Task: estimate the r2SCAN result for GaSnV2 [Cmmm].
Answer: volume 18.9 Å³ per atom